Computed values

DFT-r2SCAN run on triclinic HLi4O15P5 [P-1] finished: H 1s PDOS per atom integrated over occupied states = 0.4, centre of gravity of the occupied H 1s states with respect to the top of the valence band = -7.39 eV, P 3p PDOS per atom integrated over occupied states = 1.2, centre of gravity of the occupied P 3p states with respect to the top of the valence band = -5.52 eV, O 2p PDOS per atom integrated over occupied states = 5.0, centre of gravity of the occupied O 2p states with respect to the top of the valence band = -2.69 eV
DFT-r2SCAN run on tetragonal AlCuMn2 [P4mm] finished: Mn 3d PDOS per atom integrated over occupied states = 5.7, manganese 3d band centre (filled states only, Fermi level at zero) = -3.13 eV, Cu 3d PDOS per atom integrated over occupied states = 9.7, copper 3d band centre (filled states only, Fermi level at zero) = -3.74 eV, Al 3p PDOS per atom integrated over occupied states = 2.7, aluminum 3p band centre (filled states only, Fermi level at zero) = -3.92 eV
DFT-r2SCAN run on cubic CoInPdSc [F-43m] finished: Sc 3d PDOS per atom integrated over occupied states = 1.9, scandium 3d band centre (filled states only, Fermi level at zero) = -2.17 eV, Co 3d PDOS per atom integrated over occupied states = 7.8, cobalt 3d band centre (filled states only, Fermi level at zero) = -2.06 eV, Pd 4d PDOS per atom integrated over occupied states = 9.3, palladium 4d band centre (filled states only, Fermi level at zero) = -3.56 eV
r2SCAN+U run on monoclinic LaO5SiTi [C2/c] finished: La 5d PDOS per atom integrated over occupied states = 1.1, centre of gravity of the occupied La 5d states with respect to the top of the valence band = -5.20 eV, La 4f PDOS per atom integrated over occupied states = 0.2, centre of gravity of the occupied La 4f states with respect to the top of the valence band = -4.10 eV, Ti 3d PDOS per atom integrated over occupied states = 2.1, centre of gravity of the occupied Ti 3d states with respect to the top of the valence band = -2.91 eV
r2SCAN+rVV10 run on monoclinic C2F4I2 [P2_1/c] finished: C 2p PDOS per atom integrated over occupied states = 1.7, centre of gravity of the occupied C 2p states with respect to the top of the valence band = -7.21 eV, I 5p PDOS per atom integrated over occupied states = 4.9, centre of gravity of the occupied I 5p states with respect to the top of the valence band = -0.85 eV, F 2p PDOS per atom integrated over occupied states = 5.2, centre of gravity of the occupied F 2p states with respect to the top of the valence band = -5.94 eV
DFT-r2SCAN run on rhombohedral Mg3OSc6 [R-3m] finished: Sc 3d PDOS per atom integrated over occupied states = 1.9, scandium 3d band centre (filled states only, Fermi level at zero) = -1.09 eV, O 2p PDOS per atom integrated over occupied states = 5.0, oxygen 2p band centre (filled states only, Fermi level at zero) = -6.72 eV
r2SCAN+rVV10 run on monoclinic Ag2HfI8 [C2/m] finished: Ag 4d PDOS per atom integrated over occupied states = 9.9, centre of gravity of the occupied Ag 4d states with respect to the top of the valence band = -3.28 eV, Hf 5d PDOS per atom integrated over occupied states = 2.6, I 5p PDOS per atom integrated over occupied states = 5.2, centre of gravity of the occupied I 5p states with respect to the top of the valence band = -1.98 eV
DFT-r2SCAN run on monoclinic Ga4GeS7 [Pc] finished: Ga 4s PDOS per atom integrated over occupied states = 1.0, centre of gravity of the occupied Ga 4s states with respect to the top of the valence band = -7.47 eV, Ga 4p PDOS per atom integrated over occupied states = 1.7, Ge 4s PDOS per atom integrated over occupied states = 1.8, centre of gravity of the occupied Ge 4s states with respect to the top of the valence band = -5.81 eV, Ge 4p PDOS per atom integrated over occupied states = 1.8
DFT-r2SCAN run on orthorhombic AlGe5La12 [Immm] finished: Ge 4s PDOS per atom integrated over occupied states = 1.3, germanium 4s band centre (filled states only, Fermi level at zero) = -8.10 eV, Ge 4p PDOS per atom integrated over occupied states = 2.8, germanium 4p band centre (filled states only, Fermi level at zero) = -2.07 eV
DFT-r2SCAN run on hexagonal C2GeNb3 [P6_3/mmc] finished: C 2p PDOS per atom integrated over occupied states = 3.2, carbon 2p band centre (filled states only, Fermi level at zero) = -4.73 eV
r2SCAN+rVV10 run on monoclinic Ta2Te3 [P2_1/m] finished: Ta 5d PDOS per atom integrated over occupied states = 4.1, tantalum 5d band centre (filled states only, Fermi level at zero) = -2.52 eV, Te 5s PDOS per atom integrated over occupied states = 1.8, tellurium 5s band centre (filled states only, Fermi level at zero) = -11.78 eV, Te 5p PDOS per atom integrated over occupied states = 4.2, tellurium 5p band centre (filled states only, Fermi level at zero) = -3.53 eV
r2SCAN+rVV10 run on monoclinic C13H9F4I2NOS [P2_1] finished: N 2p PDOS per atom integrated over occupied states = 4.2, centre of gravity of the occupied N 2p states with respect to the top of the valence band = -4.83 eV, S 3p PDOS per atom integrated over occupied states = 2.6, centre of gravity of the occupied S 3p states with respect to the top of the valence band = -4.97 eV, I 5p PDOS per atom integrated over occupied states = 4.8, centre of gravity of the occupied I 5p states with respect to the top of the valence band = -1.84 eV
r2SCAN+rVV10 run on monoclinic BrHgIIn2 [C2/m] finished: Hg 5d PDOS per atom integrated over occupied states = 10, centre of gravity of the occupied Hg 5d states with respect to the top of the valence band = -7.00 eV, In 5s PDOS per atom integrated over occupied states = 1.7, centre of gravity of the occupied In 5s states with respect to the top of the valence band = -4.18 eV, In 5p PDOS per atom integrated over occupied states = 1.3, I 5p PDOS per atom integrated over occupied states = 5.2
DFT-r2SCAN run on monoclinic Al2La3Rh4 [C2/m] finished: La 5d PDOS per atom integrated over occupied states = 2.1, lanthanum 5d band centre (filled states only, Fermi level at zero) = -2.35 eV, La 4f PDOS per atom integrated over occupied states = 0.2, lanthanum 4f band centre (filled states only, Fermi level at zero) = -1.89 eV, Rh 4d PDOS per atom integrated over occupied states = 8.4, rhodium 4d band centre (filled states only, Fermi level at zero) = -2.47 eV
DFT-r2SCAN run on orthorhombic TaTi6Zn5 [Immm] finished: Ti 3d PDOS per atom integrated over occupied states = 3.1, titanium 3d band centre (filled states only, Fermi level at zero) = -1.28 eV, Ta 5d PDOS per atom integrated over occupied states = 4.5, tantalum 5d band centre (filled states only, Fermi level at zero) = -1.30 eV, Zn 3d PDOS per atom integrated over occupied states = 9.9, zinc 3d band centre (filled states only, Fermi level at zero) = -7.11 eV
DFT-r2SCAN run on tetragonal Ga4YZr2 [I4/mmm] finished: Y 4d PDOS per atom integrated over occupied states = 2.0, yttrium 4d band centre (filled states only, Fermi level at zero) = -1.73 eV, Zr 4d PDOS per atom integrated over occupied states = 3.1, zirconium 4d band centre (filled states only, Fermi level at zero) = -1.73 eV, Ga 4s PDOS per atom integrated over occupied states = 1.1, gallium 4s band centre (filled states only, Fermi level at zero) = -6.53 eV